Within DFT (PBEsol), Si7C in #12 ((001) biaxial strain, ε = +0.75%) is found to have a N(E) within ~0.4 eV of E_F of 0.102 states/eV per atom, a strain energy of 1.338 meV/atom and an average in-plane stress (σ_xx + σ_yy)/2 (tensile > 0) of 1.638 GPa.
Within DFT (r2SCAN), Mn2AgAl in #123 (FM ordering) is found to have a N(E) within ~0.4 eV of E_F of 0.618 states/eV per atom, a spin polarization near the Fermi level of -51.23 % and a maximum spin magnetic moment on a single atom of 3.270 μB.
Within DFT (PBEsol), ZrB12 (zirconium dodecaboride) in #225 is found to have a N(E) within ~0.4 eV of E_F of 0.100 states/eV per atom.
Within BLYP, Ti3P-type Nb3Si is found to have a N(E) within ~0.4 eV of E_F of 0.731 states/eV per atom.
Ga6N5P in #156 ((0001) biaxial strain, ε = +1%) was studied in DFT (r2SCAN), where its N(E) within ~0.4 eV of E_F equals 0.036 states/eV per atom.
FeNiB2 in #14 was studied in DFT (PBEsol), where its N(E) within ~0.4 eV of E_F equals 0.497 states/eV per atom, its spin polarization near the Fermi level equals -11.87 %, its maximum spin magnetic moment on a single atom equals 0.213 μB and its ΔE relative to the Pmn21 configuration equals 1.769 meV/atom.
Within DFT-LDA, W2O5 (ditungsten pentoxide) in #65 is found to have a N(E) within ~0.4 eV of E_F of 0.261 states/eV per atom.
Mn2PBr in #8 (+2% strain applied along the [100] axis) was studied in DFT (r2SCAN), where its N(E) within ~0.4 eV of E_F equals 0.207 states/eV per atom and its maximum spin magnetic moment on a single atom equals 3.980 μB.